formula  symmetry  system  experimental value  functional  remark  result
MnP-type platinum silicide(100) surface  -  14.0 Å film  -  GGA-PBEsol  -  mean distance to the closest neighbouring atom 2.395 angstrom; film thickness (nucleus to nucleus) 12.99 angstrom; shortest interatomic distance d_min 2.341 angstrom
PtPdSi2  Pmn21  (010) surface, 5.6 Å film  -  GGA-PBE  -  surface formation energy 1.6 J/m2
HfTaC2  R-3m, #166  point defect Hf_Ta^0, 28-atom cell  -  GGA-PBE  -  near-Fermi-level density of states (DOS, window half-width ≈ 0.4 eV) 0.248 states/eV per atom
BaAgO2(001) surface  Cmcm, #63  8.7 Å film  -  rev-vdW-DF2  -  electron affinity 3.5 eV
Hg5S3Te2(11-20) surface  R3m, #160  4.4 Å film  -  r²SCAN  -  electron affinity 3.8 eV
HfSnO4(010) surface  Cmmm, #65  13.8 Å film  -  GGA-PBE  -  electron affinity 5.6 eV
PtAs  P63/mmc  -  -  r²SCAN  -  unit-cell edge length a 3.878 angstrom; cell length c 5.468 angstrom
Sn2SiGe3  Cmc2_1, #36  -  -  GGA-PBE  doubtful  G_Hill 36.44 GPa; isotropic Young's modulus in the Voigt–Reuss–Hill (VRH) scheme 89.22 GPa; Poisson's ratio (Voigt–Reuss–Hill average) 0.224; empirically estimated Vickers hardness 5.503 GPa; vL (polycrystal) 4.540 km s⁻¹; transverse wave speed cT in a polycrystalline solid 2.707 km s⁻¹
K2TaNbO6  Fm-3m, #225  -  KTa0.5Nb0.5O3 (alloy): band gap = 3.6 eV  HSE06@PBE  -  calculated max. energy gap near EF 3.645 eV; calculated energy gap between occupied and unoccupied states 3.645 eV
BaCa2NSb  P4/mmm, #123  -  -  GGA-PBE  -  stiffness matrix element C33 92.00 GPa; stiffness matrix element C44 29.18 GPa; Poisson's ratio (Voigt–Reuss–Hill average) 0.197
InGa2PAs2  P3m1, #156  point defect Si_Ga (next to 1 As and 3 P), 1 in 8  -  GGA-PBE  doubtful  net spin magnetisation per cell 0.328 μB; maximum local spin moment 0.036 μB
BaPtAs  P213  -  -  PET-OMAD-S (machine-learned potential)  -  mean atomic volume 25 Å3/atom